* Ti3Mn4Ga (P4/mmm): DFT (r2SCAN) main component Vzz of the EFG tensor at Ga -4.96 ×10²¹ V/m², EFG asymmetry (Ga) 0.00, magnitude of e²qQ/h at the Ga site 20.5 MHz, highest-frequency Ga NQR line 10.3 MHz
* rhombohedral CaPd2Sn (R-3m, rhombohedral): DFT (r2SCAN) magnitude of e²qQ/h at the Pd site 140 MHz, highest-frequency Pd NQR line 42.1 MHz, main component Vzz of the EFG tensor at Sn 21.3 ×10²¹ V/m², EFG asymmetry (Sn) 0.00